Computed values

DFT (PBEsol) predicts that BiFeO3 (bismuth ferrite) (R3m, rhombohedral) (at 8 GPa) has a change in volume of -6.269 %.